Computed values

Compound, Space group, Case, Functional, Remark, Result
orthorhombic ordered Mg0.5Hg0.5Te, Pmn2_1, at 4 GPa, HSE06, doubtful: two programs disagree under PBEsol; without LO-TO splitting, top zone-centre optical mode 294 1/cm
monoclinic titanium triselenide, P2_1/m, -, rVV10, -, "near-Fermi-level density of states (DOS, window half-width ≈ 0.2 eV) 0.187 states/eV per atom"